DFT results

At the r2SCAN meta-GGA level, Sr2La2O2Te3 (C2/m) shows a mean first-shell distance ⟨R⟩ for the La site of 2.125 Å.